Calculated properties

compound; space group; functional; elastic shear modulus [GPa]; elastic modulus [GPa]
BeTi₂Cs₂As₄; #132; r2SCAN+rVV10; 19.9; 50
Co₄LuP₃; #123; r²SCAN; 115; 288
CeNaSi₂N₄; #82; PBE; 69.3; 178
BiCa₂; #139; r²SCAN; 27; 64
KAgNpS3; Cmcm; r²SCAN; 19; 48
OsNi₂Re₂W; #11; r²SCAN; 147; 385
ThPrSbTe; #216; r2SCAN+rVV10; 45; 112
Be₆O₃N₂; #160; PBE; 160; 381